First-principles data

| formula | system | method | remark | coadsorption energy E_coads of both reactant molecules (negative = bound) [eV] |
|---|---|---|---|---|
| geminal-silanol-terminated α-quartz SiO2(0001) (9.7 OH nm⁻²) | etch step (*O)2SiF2 + HCl(g) + H2O(g) → (*O)SiClF2 + *OH + H2O(g) (HCl breaking the Si-O back bond, with H2O as the proton's relay), computational cell spanning 1.44 nm² in the surface plane | HSE06-D3(BJ)//r2SCAN+rVV10 with a CCSD(T) cluster correction | not checked against measurements; a proton is already shared or passed in the adsorbed state | -0.93 |